{"formula": "BaSrFe2O6", "sg": "P4/mmm", "case": "spins parallel", "xc": "WC", "magnetic moment [μB per atom]": 0.70}